DFT results

[PBEsol+DMFT] CoCuAs (space group F-43m): maximum long-time d-shell magnetic moment in the paramagnetic phase = 0.364 μB, maximum equal-time d-shell moment = 1.465 μB, mass enhancement m*/m = 1.531
[r2SCAN+D3(BJ)] GeTe (germanium(II) telluride) (space group Pmma): reflectance at 589 nm = 26.56 %, n(589 nm) = 3.070, optical constant k at λ = 589 nm = 0.393, n(193 nm) = 1.184, optical constant k at λ = 193 nm = 2.114; vs measured: GeTe (R3m): refractive index = 6
[sX-LDA] CeNF (space group R-3m): calculated minimum vertical band gap = 2.292 eV
[PBEsol] B7Bi3As2Sb2 (space group R3m): formation energy per atom = 0.5 eV per atom
[PBEsol] CoPd3Ni4 (space group I4/mmm): volume per atom = 12 Å³ per atom
[PBEsol] SrIr2SiGe (space group I4mm): second-order elastic constant C33 = 147.5 GPa, second-order elastic constant C44 = 82.04 GPa, polycrystalline Poisson's ratio ν (Hill average) = 0.213, longitudinal sound speed in the polycrystalline material = 4.659 km s⁻¹, S-wave velocity of the polycrystalline material = 2.813 km s⁻¹, θ_D from elastic constants = 353.4 K
[r2SCAN] NaFeH3 (space group P63/mmc), spins 90° spiral: magnetization M = 0.0 μ_B/atom
[HSE06] Sc3Ga2Al2N7 (space group R3m), on the lattice of Sc3In2Al2N7: calculated VBM–CBM gap = 1.9 eV